Computed values

Si0.5Ge0.5(100)-(2×1), with one H on each dimer atom, then modified (added O: 19.6 per nm²), recoil ejection of SiO from the surface, kick along the outward normal to the group SiO as a whole with ligands that it shared with its neighbours, which has 2 Si-O, 1 Si-Ge and 1 O-Si bonds to the surface and whose Si lies 4.75 Å below the highest atom, 1.22 nm² cell at 0 K, one trajectory after a recoil of 16.37 eV
functional: r2SCAN molecular dynamics
remark: may be off, as the trajectory didn't conserve energy well
atomic-sphere magnetic moment of the SiO group at t = 6.51 fs: 0.00 Bohr magnetons
atomic-sphere magnetic moment of the SiO group at t = 13.8 fs: 0.00 Bohr magnetons
atomic-sphere magnetic moment of the SiO group at t = 22.59 fs: 0.00 Bohr magnetons
atomic-sphere magnetic moment of the SiO group at t = 36.09 fs: 0.00 Bohr magnetons
atomic-sphere magnetic moment of the SiO group at t = 54.09 fs: 0.00 Bohr magnetons
atomic-sphere magnetic moment of the SiO group at t = 87.09 fs: 0.00 Bohr magnetons